Computed values

With vdW-DF2, we obtain for ZrCp(NMe2)3 adsorbed on bare Rh(111) (coverage 1.01 per nm², intact) a shortest bond from adsorbate N to surface Rh of 2.25 Å.